DFT results

Crystal & Space group & System & Theory & Calculated band gap [eV] \\
\hline
orthorhombic MoCr2Ge & #40 & at 6 GPa & rMS-RPBEl & 0.00 \\
monoclinic La7YO12 & #6 & at 12 GPa & vdW-DF & 2.32 \\
monoclinic CaNa2I4 & #12 & - & HSE06 hybrid DFT & 4.45 \\
rhombohedral V3Cr3Ge2 & #155 & +1.6% biaxial strain in the (0001) plane & r2SCAN meta-GGA & 0.00 \\
C26H17I2NO4 & P-1 & - & DFT-LDA & 2.79 \\
triclinic C12H10Cl2CdN2O4 & #2 & - & DD-r2SCANH & 5.53 \\
monoclinic Cu2ZnGa2S5 & #8 & on the lattice of Cu2ZnIn2S5 & WC & 0.21 \\
Ir4Cu5Al3 & P3m1 & - & SOGGA & 0.00 \\
Hg3ZnSe4 & Amm2 & - & HSE06 hybrid DFT & 0.30 \\
orthorhombic CdAlBr5 & #71 & - & r2SCAN meta-GGA & 0.77 \\
rhombohedral PbSi7C3Ge5 & #160 & at 12 GPa & HSE12 & 0.00 \\
orthorhombic LuSe5 & #63 & - & HSE06+D3(BJ) & 0.00 \\
rhombohedral LaYSbBi & #160 & - & optB88-vdW & 0.00 \\
cubic Mn4C & #221 & on the lattice of Mn4N & PBEsol+DMFT & 0.00 \\
rhombohedral Zn3Al2S5Se & #146 & - & revPBE0 & 4.17 \\
Cu6NbVTe8 & P-4m2 & - & HSE06 hybrid DFT & 1.43 \\
CaFe2Si2 & I4/mmm & -2% uniaxial strain along [001] & r2SCAN meta-GGA & 0.00 \\
Hg4Cd2SeTe5 & Cm & - & r2SCAN meta-GGA & 0.00 \\
monoclinic W18O49 & #10 & +0.75% biaxial strain in the (001) plane & BLYP & 0.00 \\
tetragonal Ti2Rh2Co2ZnAl & #99 & - & DFT (PBEsol) & 0.00 \\
trigonal In3Al3P2As4 & #156 & -1.5% biaxial strain in the (0001) plane & HSE06 hybrid DFT & 1.37 \\
monoclinic NbV3Co4Si4 & #6 & - & DFT (PBEsol) & 0.00 \\
orthorhombic C2H6Cl5TaTe & #36 & +3.6% shear strain between [010] and [001] & r2SCAN+D3(BJ) & 2.06 \\
triclinic K2AlGaSe4 & #1 & - & AM05 & 2.66 \\